Simulation summary

PBEsol + Boltzmann transport with electron-phonon scattering gives Heusler ScNi2Ga (remark: the same calculation in r2SCAN missed its lab check) a phonon-limited resistivity at 295 K of 19.4 μΩ cm and an electron mean free path at 295 K, as ρλ over the phonon-limited resistivity of 4.46 nm.

PBEsol + Boltzmann transport gives LiRuGa2 (space group Fm-3m, cubic) (remark: the same calculation in r2SCAN missed its lab check) a phonon-limited resistivity at 295 K of 18.6 μΩ cm, a phonon-limited resistivity at 373 K of 23.7 μΩ cm and a phonon-limited resistivity at 673 K of 43.5 μΩ cm.